Simulation summary

Calculations on Al2AsGaInSb3 (space group #6) ((001)-plane biaxial strain: -1%) with DFT-r2SCAN yield an E(ε) − E(0) of 2.076 meV atom⁻¹ and a mean in-plane normal stress in the tension-positive convention of -1.149 GPa.

Calculations on AlIn3P2Sb2 (space group #38) (uniaxial ε_[100] = +2%, ε_⊥ = 0) with PET-OMAD-S (machine-learned potential) yield an E(ε) − E(0) of 3.205 meV atom⁻¹ and a longitudinal stress in uniaxial tension (+) or compression (−) of 1.780 GPa.

With PET-OMAD-S (machine-learned potential), we obtain for CrB-type scandium monosilicide ((100)-plane biaxial strain: +2%) an E(ε) − E(0) of 8.871 meV atom⁻¹ and a mean in-plane normal stress in the tension-positive convention of 4.016 GPa.

With GFN1-xTB (tight binding), we obtain for Pb4SSe2Te (space group #12) ((001)-plane biaxial strain: -1.5%) an E(ε) − E(0) of 5.402 meV atom⁻¹ and a mean in-plane normal stress in the tension-positive convention of -2.203 GPa.

With MACE-MPA-0 (machine-learned potential), we obtain for carbon (C) (space group #12) (+0.5% [100] uniaxial strain) an E(ε) − E(0) of 0.547 meV atom⁻¹ and a longitudinal stress in uniaxial tension (+) or compression (−) of 5.683 GPa.

Calculations on Ag3CuSe2 (space group #155) ((11-20)-plane biaxial strain: -1.5%) with PET-OMAD-S (machine-learned potential) yield an E(ε) − E(0) of 2.837 meV atom⁻¹ and a mean in-plane normal stress in the tension-positive convention of -1.552 GPa.

Calculations on sodium indate (NaInO2) (space group #166) (uniaxial ε_[1-100] = -2.4%, ε_⊥ = 0) with MS-B86bl yield an E(ε) − E(0) of 5.517 meV atom⁻¹ and a longitudinal stress in uniaxial tension (+) or compression (−) of -5.252 GPa.

With PET-OMat-S (machine-learned potential), we obtain for a sheet of SnS2 (+3% biaxial strain in its plane) an E(ε) − E(0) of 17.38 meV atom⁻¹ and an average in-plane stress (tensile positive) of 2.186 N/m.

With PET-OMat-S (machine-learned potential), we obtain for Nb16CuPt (space group Cmmm) (+2.4% biaxial strain in the (010) plane) an E(ε) − E(0) of 9.226 meV atom⁻¹ and a mean in-plane normal stress in the tension-positive convention of 3.507 GPa.

Calculations on Ga4In2SeTe5 (space group #8) ((010)-plane biaxial strain: -3%) with rev-vdW-DF2 yield an E(ε) − E(0) of 9.395 meV atom⁻¹ and a mean in-plane normal stress in the tension-positive convention of -1.632 GPa.

Calculations on 1T-platinum disulphide ((10-10)-plane biaxial strain: +3%) with DFT (LDA) yield an E(ε) − E(0) of 12.74 meV atom⁻¹ and a mean in-plane normal stress in the tension-positive convention of 3.901 GPa.

With PET-OMat-S (machine-learned potential), we obtain for As2AuIn (space group #12) ((001)-plane biaxial strain: -0.8%) an E(ε) − E(0) of 0.894 meV atom⁻¹ and a mean in-plane normal stress in the tension-positive convention of -0.794 GPa.

Calculations on L10 CoPt ((001)-plane biaxial strain: -1.5%) with HSE03 (remark: doubtful) yield an E(ε) − E(0) of 3.001 meV atom⁻¹.

Calculations on TeSe3O (space group P1) (+1.5% uniaxial strain along [010]) with PET-OMAD-S (machine-learned potential) yield an E(ε) − E(0) of 0.438 meV atom⁻¹ and a longitudinal stress in uniaxial tension (+) or compression (−) of 0.392 GPa.

Calculations on Ga2In2P3Sb (space group #8) ((010)-plane biaxial strain: +1.5%) with GFN1-xTB (tight binding) yield an E(ε) − E(0) of 4.279 meV atom⁻¹ and a mean in-plane normal stress in the tension-positive convention of 1.809 GPa.

With PET-MAD-S 1.6 (machine-learned potential), we obtain for ordered BaMg0.75Zn0.25 (space group #123) ((001)-plane biaxial strain: +2.4%) an E(ε) − E(0) of 3.977 meV atom⁻¹ and a mean in-plane normal stress in the tension-positive convention of 0.670 GPa.

Calculations on Pb4S6SeSn3 (space group #8) (-1% [010] uniaxial strain) with DFT-PBEsol yield an E(ε) − E(0) of 0.541 meV atom⁻¹ and a longitudinal stress in uniaxial tension (+) or compression (−) of -0.621 GPa.

With SevenNet-l3i5+D3(BJ) (machine-learned potential), we obtain for As3Ga6InSb4 (space group #160) ((0001)-plane biaxial strain: -2%) an E(ε) − E(0) of 6.325 meV atom⁻¹ and a mean in-plane normal stress in the tension-positive convention of -1.965 GPa.

With EAM (force field), we obtain for WCu3 (space group Fm-3m) (-3.6% biaxial strain in the (001) plane) an E(ε) − E(0) of 4.617 meV atom⁻¹ and a mean in-plane normal stress in the tension-positive convention of -1.535 GPa.

Calculations on CdZn5S6 (space group R3) (+4.5% uniaxial strain along [11-20], other dimensions held) with PET-OMat-S+D3(BJ) (machine-learned potential) yield an E(ε) − E(0) of 13.87 meV atom⁻¹ and a longitudinal stress in uniaxial tension (+) or compression (−) of 4.699 GPa.

Calculations on ordered AlP0.5As0.5 (space group #31) (uniaxial ε_[010] = +2.4%, ε_⊥ = 0) with GFN1-xTB (tight binding) yield an E(ε) − E(0) of 4.355 meV atom⁻¹ and a longitudinal stress in uniaxial tension (+) or compression (−) of 2.662 GPa.

With EAM (force field), we obtain for Au5Mo (space group #189) (+2% (0001) biaxial strain, out-of-plane dimension fixed) an E(ε) − E(0) of 13.84 meV atom⁻¹ and a mean in-plane normal stress in the tension-positive convention of 6.103 GPa.

With CHGNet 0.3.0 (machine-learned potential), we obtain for manganese(II) selenate (MnSeO4) (space group #63) (-2.25% (001) biaxial strain, out-of-plane dimension fixed) an E(ε) − E(0) of 5.325 meV atom⁻¹ and a mean in-plane normal stress in the tension-positive convention of -2.963 GPa.

With PET-OMat-S+D3(BJ) (machine-learned potential), we obtain for ruthenium tetraoxide (RuO4) (space group #15) ((001)-plane biaxial strain: -1%) an E(ε) − E(0) of 0.287 meV atom⁻¹ and a mean in-plane normal stress in the tension-positive convention of -0.320 GPa.